First-principles data

| formula | system | functional | remark | result |
|---|---|---|---|---|
| SiCl4 adsorbed on hydroxylated hexagonal La2O3(0001), with 10.0 OH per nm² | coverage 0.83 per nm², intact | ωB97M-V//r²SCAN+rVV10 | not checked against measurements; one of several forms of this termination; the surface is metastable, as it has a lower form; at best metastable, as a reacted form is lower in r2SCAN+rVV10; a bond of the surface opens | adsorption energy (negative if bound) -2.56 eV |
| C2H2 adsorbed on the Ir(111) surface precovered with 15.5 × 10^14 Zn atoms/cm² | cell cross-section 1.03 nm^2 | RPBE//rev-vdW-DF2 | the same calculation in rev-vdW-DF2 missed its lab check on clean surfaces | adsorption energy E_ads (negative = bound) -0.07 eV; adsorption energy penalty vs. the clean surface (positive = weaker binding) 2.24 eV |
| SiMe3Cl adsorbed on Si(110), with one H on each top Si atom | coverage 0.80 per nm², intact | RPBE-D3//r²SCAN+rVV10 | not checked against measurements | adsorption energy (negative if bound) -0.31 eV |
| SiH(NMe2)3 adsorbed on amorphous Al2O3 with 7.2 OH per nm² | undissociated, 0.90 molecules/nm² | HSE06-D3//r²SCAN+rVV10 | not checked against measurements; one small patch, and a learned potential made the glass; the surface is metastable, as it has a lower form | adsorption energy (negative if bound) -1.42 eV |
| SiH3OCH(CH2N(CH3)2)(CH3)* on Ni-terminated δ-Ni2Si(100) (b < a < c setting) | - | rev-vdW-DF2 | this method missed its lab check; some starts fell apart, so it may be short-lived | adsorption energy E_ads (negative = bound) -3.09 eV; formation energy against CH4(g), NH3(g), H2O(g), SiH4(g) and H2(g) 0.74 eV |
| SiH2(NHtBu)2 adsorbed on α-cristobalite SiO2(101) with 2.4 OSiMe3 and 2.4 OH per nm² | undissociated, 0.61 molecules/nm² | r²SCAN+rVV10 | not checked against measurements; distant slab atoms move, so it may depend on the cell's size; one of several forms of this termination | adsorption energy (negative if bound) -0.54 eV |
| SiH3(NMe2) adsorbed on diamond(100)-(2×1), with one H on each dimer atom | undissociated, 0.99 molecules/nm² | r²SCAN+rVV10 | not checked against measurements | adsorption energy (negative if bound) -0.41 eV |
| HNO3/Cu(111), clean surface | undissociated, 1.14 molecules/nm² | r²SCAN+rVV10 | this method missed its lab check; at best metastable, as a reacted form is lower in r2SCAN+rVV10 | adsorption energy (negative if bound) -0.70 eV |
| SiMe2(NMe2)2 adsorbed on bare Cu2O(111) | coverage 0.81 per nm², intact | RPBE-D3//r²SCAN+rVV10 | not checked against measurements; the surface is metastable, as it has a lower form | adsorption energy (negative if bound) -2.07 eV |
| cyclo[C(CH3)CH2CH2CH2CH2CH] adsorbed on Mo(110) | - | RPBE//rev-vdW-DF2 | the same calculation in rev-vdW-DF2 missed its lab check | adsorption energy E_ads (negative = bound) 0.19 eV; formation energy (reference species: CH4(g), H2(g)) 6.86 eV |
| SiCl4 on hydroxylated rutile SnO2 (110) with 4.7 on-top OH and 4.7 bridging OH groups per nm² | undissociated, 0.78 molecules/nm² | r²SCAN+rVV10 | not checked against measurements; depends on the slab's thickness | adsorption energy (negative if bound) -0.46 eV |
| BuSH adsorbed on bare RuAl(110) | undissociated, 1.00 molecules/nm² | vdW-DF2 | the same calculation in r2SCAN+rVV10 missed its lab check; at best metastable, as a reacted form is lower in r2SCAN+rVV10 | adsorption energy (negative if bound) -0.88 eV |
| SiH3N(CH3)2 on the Si-terminated (111) surface of C54-phase TiSi2 | - | RPBE//rev-vdW-DF2 | the same calculation in rev-vdW-DF2 missed its lab check; some starts fell apart, so it may be short-lived | adsorption energy E_ads (negative = bound) -0.02 eV; ΔE_form (ref. CH4(g), NH3(g), SiH4(g), H2(g)) 2.11 eV |
| AlBrCl2* on γ-TiAl(110) with Al termination | - | rev-vdW-DF2 | this method missed its lab check | adsorption energy E_ads (negative = bound) -2.05 eV; formation energy referenced to solid Al and gas-phase HBr, HCl and H2 -5.04 eV |
| pyridine adsorbed on fluorinated anatase TiO2(101), with 5.2 terminal F and 5.2 bridging F per nm² | coverage 0.86 per nm², intact | r²SCAN+rVV10 | not checked against measurements | adsorption energy (negative if bound) -0.83 eV |
| adsorbed SiH2Cl2 on Si-terminated tetragonal WSi2(112) | - | rev-vdW-DF2 | this method missed its lab check | adsorption energy E_ads (negative = bound) -0.38 eV; formation energy referenced to gas-phase HCl, SiH4 and H2 -1.97 eV |
| AlCl3 adsorbed on freestanding monolayer h-BN | undissociated, 0.74 molecules/nm² | HSE06-D3//r²SCAN+rVV10 | not checked against measurements; counts from the monomer, though the vapour can be largely dimers | adsorption energy (negative if bound) -0.87 eV |
| F adatom on clean GaAs(110) | θ = 0.74 nm⁻² | r²SCAN+rVV10 | this method missed its lab check | adsorption energy (negative if bound) -3.78 eV; adsorption energy referenced to half a gas-phase F2 molecule -2.92 eV |
| AlI3 adsorbed on Al/Rh-terminated RhAl(110) precovered with 2.8 Me-amd per nm² | 1.77 nm² cell, Me-amd: N,N'-dimethylacetamidinate | RPBE//rev-vdW-DF2 | the same calculation in rev-vdW-DF2 missed its lab check on clean surfaces; it may split as it lands | adsorption energy E_ads (negative = bound) 0.46 eV |
| Si2Cl6 adsorbed on Si-terminated NiSi2(111) | - | RPBE//rev-vdW-DF2 | the same calculation in rev-vdW-DF2 missed its lab check | adsorption energy E_ads (negative = bound) 0.38 eV; formation energy referenced to gas-phase HCl, SiH4 and H2 -3.64 eV |
| CH3CH2CH2CH3(ads) on Rh(211) | - | optB88-vdW//rev-vdW-DF2 | the same calculation in rev-vdW-DF2 missed its lab check | adsorption energy E_ads (negative = bound) -0.76 eV; formation energy (reference species: CH4(g), H2(g)) 1.20 eV |
| ClF3 on an a-HfO2 surface with an OH density of 6.7 nm⁻² | undissociated, 0.84 molecules/nm² | r²SCAN+rVV10 | not checked against measurements; one small patch, and a learned potential made the glass; at best metastable, as a reacted form is lower in r2SCAN+rVV10 | adsorption energy (negative if bound) -1.45 eV |
| atomic Br adsorbate/W(110) system | - | r²SCAN+rVV10//rev-vdW-DF2 | the same calculation in rev-vdW-DF2 missed its lab check | adsorption energy E_ads (negative = bound) -4.12 eV; formation energy (reference species: HBr(g), H2(g)) -2.43 eV |
| AlH2F surface species on an Al3Ta(110) slab with aluminum termination | - | RPBE//rev-vdW-DF2 | the same calculation in rev-vdW-DF2 missed its lab check | adsorption energy E_ads (negative = bound) -1.58 eV; formation energy referenced to solid Al and gas-phase HF and H2 -1.99 eV |